DFT results

Compound	Symmetry	System	Method	Remark	Result
β-Si3N4	-	lithium interstitial defect, charge state +1, free-carrier scattering neglected, defect concentration 1 × 10²⁰ cm⁻³	HSE06 (partly with r2SCAN force constants) + T-matrix and Boltzmann transport	the same calculation in r2SCAN missed its lab check on dopants that give free carriers; the defect's scattering is probably a little low; this method makes the pure crystal's conductivity far too high; rough, as an atom is too loosely held to be harmonic	in-plane (⊥ c) lattice thermal conductivity at 300 K 122 W/mK; κph(300 K) along c 280 W/mK
ZnInGaO4	R3m	indium-site titanium, ordered approximant, 1e20 defects/cc, each with charge +1, excl. free-carrier scattering, directional avg.	HSE06 (partly with r2SCAN force constants) + T-matrix and Boltzmann transport	the same calculation in r2SCAN missed its lab check on dopants that give free carriers; the defect's scattering is probably a little low; the change in the bonds probably reaches beyond the atoms calculated; the real, disordered material conducts heat much less well	phonon thermal conductivity at 300 K with defect-induced force-constant changes but no mass difference 22.7 W/mK
4H-SiC	P63mc	silicon-site magnesium, 4H, Si(k) site, q = -2, free-carrier scattering neglected, directionally averaged	PBEsol (partly with r2SCAN force constants) + T-matrix and Boltzmann transport	the same calculation in r2SCAN missed its lab check on dopants that give free carriers; the defect's scattering is probably a little low	κL at 300 K with 1 × 10¹⁷ defects/cm³ 425 W/mK; κ_lat(300 K) at a defect concentration of 1×10¹⁸ cm⁻³ 422 W/mK; κL at 300 K with 1 × 10¹⁹ defects/cm³ 396 W/mK; phononic thermal conductivity at 300 K with 1 × 10²⁰ defects per cubic centimeter 290 W/mK; κL at 300 K with 1 × 10²¹ defects/cm³ 144 W/mK
corundum (Al2O3)	-	fluorine interstitial defect, -1 charge state, excluding phonon scattering by free carriers, isotropic average	PBEsol (partly with r2SCAN force constants) + T-matrix and Boltzmann transport	the same calculation in r2SCAN missed its lab check on dopants that give free carriers; the defect's scattering is probably a little low	κL at 300 K with 1 × 10¹⁷ defects/cm³ 36.5 W/mK; κ_lat(300 K) at a defect concentration of 1×10¹⁸ cm⁻³ 36.4 W/mK; κL at 300 K with 1 × 10¹⁹ defects/cm³ 35.6 W/mK; phononic thermal conductivity at 300 K with 1 × 10²⁰ defects per cubic centimeter 30.6 W/mK; κL at 300 K with 1 × 10²¹ defects/cm³ 18.4 W/mK
wurtzite GaN	-	oxygen interstitial defect, defects of charge -2 at 1×10²⁰ cm⁻³, no scattering by free electrons or holes, mean over crystal directions	HSE06 (partly with r2SCAN force constants) + T-matrix and Boltzmann transport	the same calculation in r2SCAN missed its lab check on dopants that give free carriers; the defect's scattering is probably a little low	kL (T = 300 K, boundary scattering length 20 nm) 15.5 W/mK; kL (T = 300 K, boundary scattering length 100 nm) 31.2 W/mK; kL (T = 300 K, boundary scattering length 1000 nm) 55.2 W/mK
2H-AlN	-	arsenic interstitial defect, defects of charge -1 at 1×10²⁰ cm⁻³, no scattering by free electrons or holes, mean over crystal directions	PBEsol (partly with r2SCAN force constants) + T-matrix and Boltzmann transport	the same calculation in r2SCAN missed its lab check on dopants that give free carriers; the defect's scattering is probably a little low; rough, as an atom is too loosely held to be harmonic	LTC at 300 K with the defect modelled as massless and altering only the interatomic force constants 74.5 W/mK
c-BN	-	nitrogen-site oxygen, charge state +1, free-carrier scattering neglected, defect concentration 1 × 10²⁰ cm⁻³	PBEsol (partly with r2SCAN force constants) + T-matrix and Boltzmann transport	the same calculation in r2SCAN missed its lab check on dopants that give free carriers; the defect's scattering is probably a little low	kL (T = 300 K, boundary scattering length 20 nm) 64.3 W/mK; kL (T = 300 K, boundary scattering length 100 nm) 188 W/mK; kL (T = 300 K, boundary scattering length 1000 nm) 444 W/mK
cubic BAs	F-43m	boron-site molybdenum, q = +1, 2S = 2, no scattering by free electrons or holes	r2SCAN + T-matrix and Boltzmann transport	this method missed its lab check on dopants that give free carriers; leaves out scattering by the defect's spin or reorientation; rough, as it's largely extrapolated to long waves	κL at 300 K with 1 × 10²¹ defects/cm³ 35.2 W/mK